Simulation summary

Task: estimate the DFT (PBE) result for Ba2SiN2Cl2 (C2/m) (at 2 GPa) (remark: doubtful).
Answer: mean distance from the Ba site to its 3 nearest neighbours 2.718 Å